Simulation summary

| Compound | Symmetry | Case | Theory | Remark | Result | expt. |
|---|---|---|---|---|---|---|
| ScPt2Ga7 | I4/mmm | neutral Ga vacancy (4-fold site), 30-atom cell, from the pure elements | PET-OMAD-S (machine-learned potential) | - | energy of formation 1.07 eV | - |
| HfMoO₄ | I4₁/amd, No. 141 | Cr atom occupying a Mo lattice site, 1 in every 4 substituted | PBEsol | - | calculated HOMO-LUMO energy gap ΔE_HL 0.000 eV | - |
| rock-salt zinc monoxide | - | Rh atom occupying a Zn lattice site, 1 in every 16 substituted | SCAN | doubtful | calculated widest gap in the density of states around E_F 0.963 eV | undoped ZnO (P63mc): band gap = 3.4 eV (298 K) |
| Cu₅Pd₄ | Immm, No. 71 | neutral Pd vacancy, Cu-rich limit, 27-atom supercell | r2SCAN | - | energy of formation 1.25 eV | - |
| AlCu₁₂Sn₃ | P6̄m2, No. 187 | - | MGGAC | - | density of states within about 0.4 eV of the Fermi energy 0.288 states/eV per atom | - |
| F₄Tl₂V | I4/mmm, No. 139 | - | r2SCAN | - | calculated electronic band gap 0.00 eV | - |
| Cu₂GdO₈Y₃ | Amm2, No. 38 | - | MACE-MPA-0 (machine-learned potential) | - | E_form -2.80 eV/atom | - |
| Au₈Ga₂Sb | C2/m, No. 12 | - | PBEsol | - | average nearest-neighbor distance around Au (CN = 8) 2.833 Å | - |
| Cu₂PbSn₃ | Pn3̄m, No. 224 | - | PET-OMat-S (machine-learned potential) | - | E_form 0.04 eV/atom | - |
| AsBBaIr₂ | I4mm, No. 107 | P atom occupying an As lattice site, 1 in every 5 substituted | r²SCAN-L | - | density of states within about 0.4 eV of the Fermi energy 0.335 states/eV per atom | - |
| CuIr₂Zn₅ | I4/mmm, No. 139 | Ru atom occupying an Ir lattice site, 1 in every 8 substituted | r²SCAN+D3(BJ)-ATM+SOC | - | density of states within about 0.4 eV of the Fermi energy 0.326 states/eV per atom | - |
| Au₆HfMg₅ | P1̄, No. 2 | neutral Mg vacancy (site 3 of 3), 24-atom supercell | LDA | - | density of states within about 0.4 eV of the Fermi energy 0.387 states/eV per atom | - |